Calculated properties

MACE-MPA-0 (machine-learned potential) predicts that cubic CaLaIn4 [F-43m, cubic] has a G_Hill of 19.98 GPa, a Young's modulus (Voigt–Reuss–Hill average) of 51.06 GPa, a C11 of 63.34 GPa, a C12 of 25.72 GPa, a C44 of 20.80 GPa and a Poisson's ratio (Voigt–Reuss–Hill average) of 0.278.
r2SCAN gives hexagonal VNi7 [P-6m2, hexagonal] a G_Hill of 86.75 GPa, a Young's modulus (Voigt–Reuss–Hill average) of 231.7 GPa, a C11 of 367.8 GPa, a C12 of 185.2 GPa, a C13 of 147.2 GPa and a C33 of 418.2 GPa.
PET-MAD-S 1.6 (machine-learned potential) gives orthorhombic Mg2CdSe2Te [Cmc2_1, orthorhombic] a G_Hill of 15.93 GPa, a Young's modulus (Voigt–Reuss–Hill average) of 42.65 GPa, a Poisson's ratio (Voigt–Reuss–Hill average) of 0.339, a speed of sound (longitudinal, polycrystalline) of 3.933 km s⁻¹, a speed of sound (shear waves, polycrystal) of 1.942 km s⁻¹ and a Debye temperature Θ_D from the average sound velocity of 210.6 K.
AM05 gives Rb2SI4 [I4/mmm] a G_Hill of 3.72 GPa, a Young's modulus (Voigt–Reuss–Hill average) of 9.33 GPa, a C11 of 12.08 GPa, a C12 of 2.92 GPa and a C13 of 3.77 GPa.
SevenNet-0 (machine-learned potential) gives MgSc3Pt2 [P4/mmm] (remark: doubtful: it relaxed to a cell whose proportions differ from the given one's by over 8%) a G_Hill of 16.70 GPa, a Young's modulus (Voigt–Reuss–Hill average) of 46.56 GPa, a C11 of 92.14 GPa, a C12 of 66.14 GPa, a C13 of 66.36 GPa and a C33 of 78.32 GPa.
PET-OMat-S (machine-learned potential) gives tetragonal Sn4HgSe5 [I4/m, tetragonal] a G_Hill of 15.20 GPa, a Young's modulus (Voigt–Reuss–Hill average) of 40.97 GPa, a Poisson's ratio (Voigt–Reuss–Hill average) of 0.347, a speed of sound (longitudinal, polycrystalline) of 3.157 km s⁻¹, a speed of sound (shear waves, polycrystal) of 1.527 km s⁻¹ and a Debye temperature Θ_D from the average sound velocity of 169.8 K.
PET-OMat-S (machine-learned potential) predicts that TiRu4Al3 [P4/mmm] has a G_Hill of 95.61 GPa, a Young's modulus (Voigt–Reuss–Hill average) of 247.1 GPa, a C11 of 321.3 GPa, a C12 of 140.9 GPa, a C13 of 135.7 GPa and a C33 of 316.0 GPa.
PET-OMAD-S (machine-learned potential) predicts that rhombohedral ordered In0.25Ga0.75N [R3m, rhombohedral] has a G_Hill of 81.11 GPa, a Young's modulus (Voigt–Reuss–Hill average) of 208.6 GPa, a C11 of 286.6 GPa, a C12 of 103.3 GPa, a C13 of 85.51 GPa and a C33 of 340.9 GPa.
PBEsol predicts that CuGaSi2O6 [R3] has a G_Hill of 54.17 GPa, a Young's modulus (Voigt–Reuss–Hill average) of 149.5 GPa, a C11 of 429.5 GPa, a C12 of 160.1 GPa and a C13 of 108.9 GPa.
MACE-MPA-0 (machine-learned potential) predicts that cubic MoMn2Ga [Fm-3m, cubic] has a G_Hill of 102.8 GPa, a Young's modulus (Voigt–Reuss–Hill average) of 266.9 GPa, a C11 of 305.6 GPa, a C12 of 177.3 GPa, a C44 of 141.1 GPa and a Poisson's ratio (Voigt–Reuss–Hill average) of 0.298.
PBEsol predicts that orthorhombic SbNO [I2_12_12_1, orthorhombic] has a G_Hill of 9.97 GPa, a Young's modulus (Voigt–Reuss–Hill average) of 25.81 GPa, a Poisson's ratio (Voigt–Reuss–Hill average) of 0.294, a speed of sound (longitudinal, polycrystalline) of 2.849 km s⁻¹ and a speed of sound (shear waves, polycrystal) of 1.540 km s⁻¹.
Experiment gives unstrained CdGeAs2 (I-42d) a shear modulus of 28 GPa, a Young's modulus of 76.2 GPa, a C11 of 98 GPa (single crystal) and a C12 of 60.5 GPa (single crystal). Experiment gives unstrained CdGeAs2 (chalcopyrite, I-42d) a C13 of 59.7 GPa (single crystal, 290 K, ultrasonic wave velocity). r2SCAN predicts that CdGeAs2 [I-42d] (on the lattice of CdGeP2) has a G_Hill of 29.56 GPa, a Young's modulus (Voigt–Reuss–Hill average) of 80.98 GPa, a C11 of 134.7 GPa, a C12 of 90.60 GPa and a C13 of 91.89 GPa.
In the lab, Cd0.2Hg0.8Te (alloy, F-43m) shows a Young's modulus of 48.1 GPa (single crystal, (111) face, Bridgman-grown). vdW-DF2 gives tetragonal ordered Cd0.2Hg0.8Te [I-4, tetragonal] a G_Hill of 9.31 GPa, a Young's modulus (Voigt–Reuss–Hill average) of 25.02 GPa, a C11 of 36.55 GPa, a C12 of 20.03 GPa, a C13 of 23.09 GPa and a C33 of 33.35 GPa.
PET-OMat-S (machine-learned potential) predicts that trigonal Zr3TaGe2 [P-3m1, trigonal] has a G_Hill of 38.04 GPa, a Young's modulus (Voigt–Reuss–Hill average) of 103.7 GPa, a C11 of 182.3 GPa, a C12 of 118.9 GPa, a C13 of 77.65 GPa and a C33 of 222.5 GPa.
rVV10 gives rhombohedral Fe2Sb3 [R-3c, rhombohedral] (remark: doubtful) a G_Hill of 42.29 GPa, a Young's modulus (Voigt–Reuss–Hill average) of 110.0 GPa, a C11 of 129.3 GPa, a C12 of 77.58 GPa, a C13 of 71.97 GPa and a C33 of 125.2 GPa.
PET-OMat-S (machine-learned potential) gives PtTi [P213] a G_Hill of 16.95 GPa, a Young's modulus (Voigt–Reuss–Hill average) of 49.10 GPa, a C11 of 194.7 GPa, a C12 of 143.0 GPa, a C44 of 12.69 GPa and a Poisson's ratio (Voigt–Reuss–Hill average) of 0.449.